DFT results

a Ga dangling bond (backed by three N) near the interface of SiO2 on the polar faces of GaN, 0.7 Å into the GaN from interface 1, the Ga face, (0001), of GaN against SiO2, total charge 0, reaction: among the atoms of Ga-H + H′2, a step that breaks Ga-O, Ga-H and H-H and forms Ga-H and H-H
functional: RPBE
remark: one path at one site in one model; the products have a lower arrangement; not checked against measurements
ΔE of the final state (reference: passivated site alone at q = 0 and free H$_{2}$): 0.97 eV